DFT results

In experiments on ZnAu (Pm-3m), the formation enthalpy is -46.1 kJ/mol (298 K).
Task: estimate the AM05 result for ZnAu (space group P63/mmc, #194).
Answer: E_form -0.10 eV/atom